{"compound": "AlEt3 adsorbed on a free monolayer of WS2", "system": "molecular adsorption, coverage 0.72 nm⁻²", "method": "r²SCAN+rVV10", "shortest adsorbate-surface Al(ads)···S(surf) contact (non-bonded) [angstrom]": 3.02}